{"formula": "polar orthorhombic (Pca21) HfO2 with La on 6.25% of the cation sites and compensating vacancies on 1.56% of the O sites", "case": "clamped to the polar phase's (111) plane at -2% biaxial strain, in its own lowest orientation, one quasi-random Hf30La2O63 cell", "xc": "DFT-LDA", "remark": "not checked against measurements", "shortest edge of the pseudocubic cell [Å]": 4.986, "middle edge of the pseudocubic cell [Å]": 5.020, "longest edge of the pseudocubic cell [Å]": 5.168}
{"formula": "Al/V co-doped orthorhombic Pbcn HfO2 with 9.38% Al and 9.38% V on the cation sites", "case": "stress-free, one quasi-random Hf26Al3V3O64 cell", "xc": "DFT-LDA", "remark": "not checked against measurements", "shortest edge of the pseudocubic cell [Å]": 4.809, "middle edge of the pseudocubic cell [Å]": 5.051, "longest edge of the pseudocubic cell [Å]": 5.560}
{"formula": "Al,Ta co-doped antipolar orthorhombic Pbca Hf0.5Zr0.5O2 with 6.25% Al and 6.25% Ta on the cation sites", "case": "clamped to the polar phase's (001) plane at +2% biaxial strain, in its own lowest orientation, one quasi-random Hf14Zr14Al2Ta2O64 cell", "xc": "r2SCAN meta-GGA", "remark": "not checked against measurements", "shortest edge of the pseudocubic cell [Å]": 4.911, "middle edge of the pseudocubic cell [Å]": 5.110, "longest edge of the pseudocubic cell [Å]": 5.379}
{"formula": "antipolar orthorhombic (Pbca) ZrO2 doped with 12.5 cat.% La, charge-compensated by oxygen vacancies on 3.12% of the O sites", "case": "clamped to the polar phase's (111) plane at 0% biaxial strain, in its own lowest orientation, one quasi-random Zr28La4O62 cell", "xc": "r2SCAN+rVV10", "remark": "not checked against measurements", "shortest edge of the pseudocubic cell [Å]": 5.140, "middle edge of the pseudocubic cell [Å]": 5.181, "longest edge of the pseudocubic cell [Å]": 5.263}